r²SCAN predicts that BaCdPt2O6 in Amm2 has a lowest optical-branch frequency at the BZ center (negative for an imaginary mode) of 62.49 1/cm, an average high-frequency dielectric constant of 7.804 and a direction-averaged n(0) of 2.793.

r²SCAN gives cubic Rb3OI in Pm-3m a lowest optical-branch frequency at the BZ center (negative for an imaginary mode) of 43.54 1/cm.

PBEsol predicts that tetragonal RuCu3 in I4/mmm has a lowest optical-branch frequency at the BZ center (negative for an imaginary mode) of 158.1 1/cm, a phonon-limited basal-plane resistivity at room temperature of 27.08 μΩ-cm, a phonon resistivity ρph parallel to c at room temperature of 20.79 μΩ-cm, an electron-phonon coupling constant λ of 0.188 and an electronic mean free path at room temperature of 5.428 nm.

PBEsol predicts that tetragonal RhNbO4 in I41md has a lowest optical-branch frequency at the BZ center (negative for an imaginary mode) of 119.6 1/cm, an isotropic average of the lattice thermal conductivity tensor at room temperature of 13.53 W/mK, a κL perpendicular to c at room temperature of 13.89 W/mK, a c-axis lattice thermal conductivity at room temperature of 12.80 W/mK and an average κL at room temperature (isotopically pure) of 13.54 W/mK.

PBEsol gives monoclinic ordered AgAlSe1.5Te0.5 in C2 (under biaxial strain of -2% in the (001) plane) a lowest optical-branch frequency at the BZ center (negative for an imaginary mode) of 17.31 1/cm.

PBEsol predicts that LaRuRh2B in P4/mmm has a lowest optical-branch frequency at the BZ center (negative for an imaginary mode) of 91.75 1/cm, a phonon-limited basal-plane resistivity at room temperature of 20.43 μΩ-cm, a phonon resistivity ρph parallel to c at room temperature of 16.55 μΩ-cm, an electron-phonon coupling constant λ of 0.380 and an electronic mean free path at room temperature of 8.640 nm.

PBEsol gives monoclinic Fe2P2O7 in C2/m a lowest optical-branch frequency at the BZ center (negative for an imaginary mode) of 54.44 1/cm.

PET-OMat-S (machine-learned potential) gives scheelite-type PbWO4 in I41/a a lowest optical-branch frequency at the BZ center (negative for an imaginary mode) of 51.74 1/cm.